Simulation summary

Task: estimate the r²SCAN result for wurtzite AlN with an Y cation site fraction of 25% and every dopant column along c fully occupied (stress-free Al36Y12N48 supercell, lowest-barrier unconstrained polarization reversal pathway found in 48 f.u.) (remark: not checked against measurements).
Answer: polarization reversal barrier 74.8 meV per formula unit

Task: estimate the r2SCAN+rVV10 result for monoclinic P21/c ZrO2 co-doped with Sc (6.25%) and Ta (6.25%) on the cation sublattice (cell and ions relaxed to zero stress, single Zr28Sc2Ta2O64 SQS cell) (remark: not checked against measurements).
Answer: B_H 170 GPa and shear modulus (Voigt–Reuss–Hill average) 93 GPa

Q: What does PBEsol ΔSCF on r2SCAN+rVV10 geometries give for a C atom (in C4H13N2Si; bonded to 3 H and N; one of 4 alike) of the adsorbed product of the step O-H* + SiH(NMe2)3 → O-SiH(NMe2)2* + HNMe2 on amorphous SiO2 with a surface OH density of 4.1 nm⁻² (adsorption density 0.69 nm⁻²) (remark: its lab check passed, but had no case like this; one small patch, and a learned potential made the glass; the surface is metastable, as it has a lower form; the product may have lower forms)?
A: The C 1s XPS binding energy referred to the vacuum level of the surface before adsorption and calibrated to a single measured peak is 291.23 eV.

Q: What does LAK on r2SCAN geometries give for an O atom (bonded to 3 In; 3.13 Å from the defect) at interstitial H (charge -1; as a hydroxyl; nearest metals In at 2.9 Å, In at 2.9 Å, In at 2.9 Å, In at 3.0 Å and In at 3.0 Å) in amorphous In2O3 (remark: such values missed their lab check; a learned potential made the glass; it may ionize in a larger cell; metals trap two of the electrons, and in HSE06 such forms are almost never as stable as charge +1; includes a lasting rearrangement of the glass)?
A: The ¹⁷O NMR quadrupolar coupling parameter C_Q is 5.02 MHz.

Q: What does optB88-vdW//rev-vdW-DF2 give for an adlayer of Cp on Ni-terminated δ-Ni2Si(100) (axes b < a < c) (1.57 nm² cell) (remark: not checked against measurements; at best metastable in rev-vdW-DF2; a forced packing, past saturation)?
A: The average formation energy per adsorbed species at 5.1 per square nanometre, relative to CH4 and H2 in the gas phase is 5.80 eV.

Task: estimate the r2SCAN-D4//ωB97X-D3(BJ) result for the dissociative (e,2e) reaction of gas-phase Al(O2CH)3 leading to neutral Al(O2CH)2 and structurally rearranged O2CH⁺ (remark: not checked against measurements).
Answer: thermochemical threshold E_th(0 K) 13.45 eV

Task: estimate the HSE06 on r2SCAN geometries result for an In atom (neighbours O at 2.05, 2.08, 2.14, 2.19 and 2.29 Å; nearest metal Zn at 2.97 Å; 2.9 Å from the defect) at interstitial H (charge 0; as H on metal; nearest metals Zn at 1.8 Å, Zn at 1.8 Å, In at 2.9 Å, In at 3.0 Å and Zn at 3.2 Å) in a-InZnO (In:Zn = 1:1) (remark: a learned potential made the glass; the structure isn't a minimum in HSE06; this form is never the stable one in HSE06).
Answer: s-orbital spin population in the atom's PAW sphere -0.002 electrons, p-electron spin moment of the atom within its PAW sphere -0.003 electrons and d component of the site-projected spin magnetisation (PAW sphere) -0.001 electrons

Task: estimate the BEEF-vdW on rev-vdW-DF2 geometries result for an ordered monolayer of the carboxylic acid C5H10O2 (R-COOH → RCOO* + ½ H2, R = butyl) on Cu(111) (clean surface) (molecules packed at 4.55 per nm², 1 to a cell) (remark: this kind of calculation missed its lab check; such changes were mostly too negative).
Answer: work function shift relative to the uncoated surface -0.91 eV

Task: estimate the HSE06 on r2SCAN+rVV10 geometries result for a free-standing (001) film of 6 cation layers cut from tetragonal (P42/nmc) ZrO2 (indexed on a 3.6 × 3.6 × 5.2 Å cell, with 2 HF taken up on each face per 26 Å² cell) (remark: not checked against measurements).
Answer: total energy of the corresponding bulk phase relative to the bulk m-phase (P21/c) 95.3 meV per cation

Task: estimate the r²SCAN result for an O atom (bonded to 3 In at 2.07 to 2.18 Å) in a-In–Ga–Zn–O with cation ratio In:Ga:Zn = 2:1:1 (non-defective cell, melt-quench realization 1) (remark: such values missed their lab check; a learned potential made the glass).
Answer: ¹⁷O NMR quadrupolar coupling parameter C_Q 4.55 MHz and electric field gradient asymmetry parameter 0.28

Q: What does rev-vdW-DF2 on r2SCAN+rVV10 geometries give for the reaction Si-CH3 + H2 → Si-H + CH4 of one molecule with one Si-CH3 bond in Si22C22O33H66 supercell representing low-k OSG (SiCOH) with one terminal methyl per Si (a single typical 1.84 Å bond between the attacked Si (bound to 3 O, 1 C) and the leaving C (bound to 3 H, 1 Si, angles to the bond 110°, 111°, 113°)) (remark: the same calculation in r2SCAN+rVV10 missed its lab check on reaction energies; the glass is a bond-switching model)?
A: The energy change on reaction (starting from the free gas and the empty glass, by-product lost to the gas phase, negative if energetically favoured) is 0.00 eV.

Q: What does PBEsol on HSE06 geometries give for Re at an interstitial site in diamond cubic Si (space group Fd-3m) (charge -1, spin 1, about Td symmetry, nucleus: Si with 4 Si at 2.35 to 2.36 Å, 4.49 Å from the atom with the most spin, mean of 12 alike) (remark: sensitive to the k-mesh; the isotropic part lacks core polarization)?
A: The Si-29 contact hyperfine constant is -9.88 MHz and the silicon-29 dipolar hyperfine coupling constant (A∥ − A_iso)/2 is -0.13 MHz.

Q: What does LDA give for La,F-codoped polar orthorhombic HfO2 (Pca2₁) with La on 3.12% of cation sites and F on 1.56% of anion sites (mechanically free, single Hf31LaO63F SQS, monodomain, long axis as 1, polarization as 3, sign of P taken from the fluorite reference) (remark: not checked against measurements)?
A: The piezo coefficient d33 is -2.8 pm/V, the piezo coefficient d31 is -1.5 pm/V, the piezo coefficient d32 is -1.6 pm/V, the piezo coefficient d15 is -1.4 pm/V, the piezo coefficient d24 is 7.5 pm/V and the effective thin-film piezoelectric constant d33,f, clamped in plane, along c is -3.92 pm/V.

Task: estimate the HSE06-D3(BJ)//r2SCAN+rVV10 result for the reaction Hf-N-H* + WF6 → Hf-N-WF5* + HF (next cycle's ligand exchange; following N-H* + HfCl4 → N-HfCl3* + HCl and then N-HfCl3* + NH3 → N-HfCl2(NH2)* + HCl and then N-HfCl2(NH2)* + NH3 → N-HfCl(NH2)2* + HCl and then N-HfCl(NH2)2* + NH3 → N-Hf(NH2)3* + HCl; the grafted Hf is bonded to one N and two NH2 of the surface) on β-Si3N4(0001) surface with 6.0 NH2/nm² and 6.0 NH/nm² (in-plane supercell area 1.50 nm²) (remark: not checked against measurements).
Answer: reactant adsorption energy (negative if bound) -1.73 eV

Task: estimate the ωB97M-V/SMD//B3LYP-D4 with no outer waters result for the aqueous [VCl(OH)3(H2O)]⁻ ion (trigonal bipyramidal, triplet).
Answer: E(HOMO) -8.358 eV, lowest unoccupied molecular orbital (LUMO) energy (state may be diffuse) 0.715 eV, Gibbs energy of solvation in a continuum solvent -295.4 kJ/mol and electric dipole moment μ (centre-of-mass origin) 5.13 D

Q: What does RPBE//rev-vdW-DF2 give for the reaction Al(N(CH3)2)2(Cp)* → Al(N(CH3)2)2* + (Cp)* on Al-terminated Al3Ti(110) (remark: the barrier may be too low, as DFT didn't follow the whole path)?
A: The reaction barrier measured from the adsorbed reactant is 0.39 eV and the saddle-point energy with respect to the gaseous reactant is -0.35 eV.